| Crystal | Space group | Functional | Result |
|---|---|---|---|
| CrIr3 | Pmmn | r²SCAN | Cr 3d electron count per atom (filled states) 5.0; mean energy of the filled chromium 3d states measured from the Fermi level -2.45 eV; Ir 5d electron count per atom (filled states) 7.8; mean energy of the filled iridium 5d states measured from the Fermi level -3.98 eV |
| YAu2In4 | P21/m | r²SCAN | Y 4d electron count per atom (filled states) 2.1; mean energy of the filled yttrium 4d states measured from the Fermi level -2.59 eV; Au 5d electron count per atom (filled states) 9.5; mean energy of the filled gold 5d states measured from the Fermi level -5.44 eV; In 5s electron count per atom (filled states) 1.2; mean energy of the filled indium 5s states measured from the Fermi level -5.97 eV |
| O8Sr3Ti2V | #164 | r²SCAN+U | Ti 3d electron count per atom (filled states) 2.1; occupied Ti 3d band centre relative to the VBM -5.33 eV; V 3d electron count per atom (filled states) 3.5; occupied V 3d band centre relative to the VBM -1.41 eV; O 2p electron count per atom (filled states) 5.1; occupied O 2p band centre relative to the VBM -4.76 eV |
| Ba6I3NSe2 | #12 | r²SCAN+rVV10 | Ba 5p electron count per atom (filled states) 6.0; mean energy of the filled barium 5p states measured from the Fermi level -14.74 eV; N 2p electron count per atom (filled states) 4.7; mean energy of the filled nitrogen 2p states measured from the Fermi level -2.21 eV; Se 4p electron count per atom (filled states) 5.3; mean energy of the filled selenium 4p states measured from the Fermi level -3.87 eV |
| Pb5SeTe4 | #139 | r²SCAN+rVV10 | Pb 6s electron count per atom (filled states) 1.9; occupied Pb 6s band centre relative to the VBM -7.64 eV; Pb 6p electron count per atom (filled states) 1.8; Te 5s electron count per atom (filled states) 1.8; occupied Te 5s band centre relative to the VBM -10.76 eV; Te 5p electron count per atom (filled states) 4.4 |
| AgAlGe2Sr | #119 | r²SCAN | Ag 4d electron count per atom (filled states) 9.8; mean energy of the filled silver 4d states measured from the Fermi level -5.69 eV; Al 3p electron count per atom (filled states) 2.1; mean energy of the filled aluminum 3p states measured from the Fermi level -4.68 eV; Ge 4s electron count per atom (filled states) 1.4; mean energy of the filled germanium 4s states measured from the Fermi level -9.24 eV |
| AlLi6Sb3 | #11 | r²SCAN | Al 3p electron count per atom (filled states) 2.1; Sb 5s electron count per atom (filled states) 1.6; occupied Sb 5s band centre relative to the VBM -8.94 eV; Sb 5p electron count per atom (filled states) 4.5; occupied Sb 5p band centre relative to the VBM -1.92 eV |
| HRhSiTh | #129 | r²SCAN | Th 6d electron count per atom (filled states) 2.7; mean energy of the filled thorium 6d states measured from the Fermi level -3.32 eV; Th 5f electron count per atom (filled states) 0.6; mean energy of the filled thorium 5f states measured from the Fermi level -2.30 eV; Rh 4d electron count per atom (filled states) 8.3; mean energy of the filled rhodium 4d states measured from the Fermi level -3.56 eV |
| Na3Li3HgCl8 | R-3m | r²SCAN | Hg 5d electron count per atom (filled states) 10; occupied Hg 5d band centre relative to the VBM -5.15 eV; Cl 3p electron count per atom (filled states) 5.7; occupied Cl 3p band centre relative to the VBM -1.66 eV |
| La5AuIn4 | P4/mmm | r²SCAN | In 5s electron count per atom (filled states) 1.2; mean energy of the filled indium 5s states measured from the Fermi level -5.29 eV; In 5p electron count per atom (filled states) 2.0; mean energy of the filled indium 5p states measured from the Fermi level -1.41 eV |
| C28H24Cd2N6O12 | P-1 | r²SCAN+rVV10 | N 2p electron count per atom (filled states) 3.0; occupied N 2p band centre relative to the VBM -5.00 eV; H 1s electron count per atom (filled states) 0.7; occupied H 1s band centre relative to the VBM -5.83 eV; Cd 4d electron count per atom (filled states) 10; occupied Cd 4d band centre relative to the VBM -6.17 eV |
| MoO2ICl | Cc | r²SCAN+rVV10 | Cl 3p electron count per atom (filled states) 5.3; occupied Cl 3p band centre relative to the VBM -2.24 eV |